PBEsol gives the (010) facet of AuInNiSn (space group #12) (8.3 Å film) an E_vac − EF of 4.4 eV.
HSE06 gives S substituting for O (site 4 of 4) in K2ZnSi2O6 (space group C2221) (1 in 24) a computed largest Eg near the Fermi energy of 5.159 eV and a computed HOMO-LUMO energy gap ΔEHL of 5.159 eV.